Calculated properties

Compound  System  Functional  Remark  Result
amorphous Si3N4 with 4.3 NH2 and 4.3 NH per nm²  reaction Ru(chd)(CO)3 → RuC9H8O3(NH2)* (in which the surface's Si-N bond parts, with what it took from the surface in brackets; Ru(chd)(CO)3 = tricarbonyl(1,3-cyclohexadiene)ruthenium) at a full inhibitor layer of butanal (bound by butanal → C4H8O*; 0.9 per nm²), 1.16 nm² cell  ωB97M-V//r2SCAN+rVV10  not checked against measurements; its edge-sharing tetrahedra may be unusually reactive; one patch of a glass that a learned potential made; the slab has a lower form  ΔE$_{TS}$ (vs. separated reactants) 0.72 eV; activation energy E$_a$ referenced to the adsorbed state 1.60 eV; shift of the transition-state energy by the inhibitor, inhibited less uninhibited surface, each at its best site -0.25 eV; reaction energy from the separated reactants to the adsorbed products 0.29 eV
amorphous SiO$_2$ surface with an OH density of 4.1 nm⁻²  reaction O-H* + HfCl4 → O-HfCl3* + HCl at a full inhibitor layer of 2,2,6,6-tetramethyl-3,5-heptanedione (enol) (bound by Hthd + OH* → C11H19O2* + H2O; 1.4 per nm²), 1.45 nm² cell  rev-vdW-DF2//r2SCAN+rVV10  not checked against measurements; a higher saddle may lie on the way; an unconfirmed saddle; one patch of a glass that a learned potential made; the reference layer relaxed to a lower form; the slab has a lower form  ΔE$_{TS}$ (vs. separated reactants) -0.18 eV; activation energy E$_a$ referenced to the adsorbed state 0.64 eV; shift of the transition-state energy by the inhibitor, inhibited less uninhibited surface, each at its best site 0.28 eV
clean Ru(0001) surface  reaction HfCp(NMe2)3 → C11H22HfN3* + H* (by C-H scission; HfCp(NMe2)3 = (cyclopentadienyl)tris(dimethylamido)hafnium) at a full inhibitor layer of acetylacetone (enol) (bound by Hacac → C5H7O2* + ½ H2; 2.5 per nm²), less one molecule per cell,, 1.57 nm² cell  rev-vdW-DF2//r2SCAN+rVV10  not checked against measurements  ΔE$_{TS}$ (vs. separated reactants) -0.30 eV; activation energy E$_a$ referenced to the adsorbed state 0.64 eV; shift of the transition-state energy by the inhibitor, inhibited less uninhibited surface, each at its best site 2.04 eV; reaction energy from the separated reactants to the adsorbed products -0.79 eV
amorphous HfO$_2$ surface with an OH density of 6.7 nm⁻²  reaction O-[C3H9Si]* + Hf(MeCp)2Me(OMe) → O-Hf(MeCp)2(OMe)* + [C3H9Si]Me (Hf(MeCp)2Me(OMe) = methoxo(methyl)bis(methylcyclopentadienyl)hafnium) at a full inhibitor layer of (dimethylamino)trimethylsilane (bound by SiMe3(NMe2) + H* → SiC3H9* + C2H7N; 2.5 per nm²), less one molecule per cell,, 1.19 nm² cell  r2SCAN+rVV10  not checked against measurements; an unconfirmed saddle; one patch of a glass that a learned potential made  ΔE$_{TS}$ (vs. separated reactants) 1.88 eV; activation energy E$_a$ referenced to the adsorbed state 3.01 eV
clean Co(0001) surface  reaction Hf(NMe2)4 → Hf(NMe2)3* + NMe2* (Hf(NMe2)4 = tetrakis(dimethylamido)hafnium) at a full inhibitor layer of butanethiol (bound by BuSH → C4H9S* + ½ H2; 6.1 per nm²), less one molecule per cell,, 1.47 nm² cell  rev-vdW-DF2//r2SCAN+rVV10  not checked against measurements; a structure isn't fully relaxed; a surface atom is drawn up, over an unknown barrier; from a constrained structure, not a true saddle  ΔE$_{TS}$ (vs. separated reactants) 4.52 eV; activation energy E$_a$ referenced to the adsorbed state 5.01 eV
clean W(110) surface  reaction HfCl4 → HfCl3* + Cl* at a full inhibitor layer of bis(dimethylamino)dimethylsilane (bound by SiMe2(NMe2)2 → SiC4H12N* + C2H6N*; 1.3 per nm²), 1.48 nm² cell  optB88-vdW//r2SCAN+rVV10  not checked against measurements; the inhibitors move aside, over an unknown barrier; the top may be a constrained point on the way into the layer  ΔE$_{TS}$ (vs. separated reactants) -0.30 eV; shift of the transition-state energy by the inhibitor, inhibited less uninhibited surface, each at its best site 2.15 eV
amorphous Al$_2$O$_3$ surface with an OH density of 7.2 nm⁻²  reaction [C2H5S2]* + MoO2Cl2 → Cl* + [C2H5S2]MoO2Cl at a full inhibitor layer of 1,2-ethanedithiol (bound by ethanedithiol + OH* → C2H5S2* + H2O; 2.7 per nm²), 1.11 nm² cell  optB88-vdW//r2SCAN+rVV10  not checked against measurements; an unconfirmed saddle; one patch of a glass that a learned potential made; the slab has a lower form  ΔE$_{TS}$ (vs. separated reactants) -0.64 eV; activation energy E$_a$ referenced to the adsorbed state 0.47 eV
TiN (100), bare  reaction [C4H9S]* + W(CO)6 → [C4H9S]W(CO)5* + CO at a full inhibitor layer of butanethiol (bound by BuSH → C4H9S* + ½ H2; 5.6 per nm²), less one molecule per cell,, 1.78 nm² cell  rev-vdW-DF2//r2SCAN+rVV10  not checked against measurements; a higher saddle may lie on the way; an unconfirmed saddle; the reference layer relaxed to a lower form  ΔE$_{TS}$ (vs. separated reactants) 2.86 eV
hydroxylated m-ZrO$_2$(-111) surface (4.5 bridging OH/nm²)  reaction O-H* + MoO2Cl2 → O-MoO2Cl* + HCl at a full inhibitor layer of butanal (bound by butanal + H* → C4H9O*; 3.0 per nm²), less one molecule per cell,, 1.33 nm² cell  HSE06-D3(BJ)//r2SCAN+rVV10  not checked against measurements; from a constrained structure, not a true saddle; the products lie above the transition state  ΔE$_{TS}$ (vs. separated reactants) -1.49 eV; shift of the transition-state energy by the inhibitor, inhibited less uninhibited surface, each at its best site 0.84 eV
clean Cu(111) surface  reaction HfCl4 → HfCl3* + Cl* at a full inhibitor layer of 1,3-dimethylimidazol-2-ylidene (bound by IMe → C5H7N2* + ½ H2; 3.4 per nm²), less one molecule per cell,, 1.48 nm² cell  r2SCAN+rVV10  not checked against measurements; the inhibitors move aside, over an unknown barrier  ΔE$_{TS}$ (vs. separated reactants) -0.94 eV; activation energy E$_a$ referenced to the adsorbed state 0.38 eV; shift of the transition-state energy by the inhibitor, inhibited less uninhibited surface, each at its best site 0.17 eV; reaction energy from the separated reactants to the adsorbed products -1.38 eV
amorphous TiO2 with 4.1 OH per nm²  reaction [C5H13O2Si]* + Ru(tmm)(CO)3 → [C5H13O2Si]Ru(tmm)(CO)2* + CO (Ru(tmm)(CO)3 = tricarbonyl(trimethylenemethane)ruthenium) at a full inhibitor layer of trimethoxy(propyl)silane (bound by Si(nPr)(OMe)3 + H* → SiC5H13O2* + CH4O; 2.0 per nm²), 1.46 nm² cell  rev-vdW-DF2//r2SCAN+rVV10  not checked against measurements; an unconfirmed saddle; one patch of a glass that a learned potential made  ΔE$_{TS}$ (vs. separated reactants) 1.13 eV; activation energy E$_a$ referenced to the adsorbed state 1.71 eV
(0001) surface of wurtzite CoO bearing 5.7 bridging OH groups per square nanometre, representing cobalt native oxide  reaction [C6H5N]H* + HfCl4 → [C6H5N]HfCl3* + HCl at a full inhibitor layer of aniline (bound by aniline + OH* → C6H6N* + H2O; 3.6 per nm²), 1.40 nm² cell  r2SCAN+rVV10  not checked against measurements; from a constrained structure, not a true saddle; the products lie above the transition state  ΔE$_{TS}$ (vs. separated reactants) 1.06 eV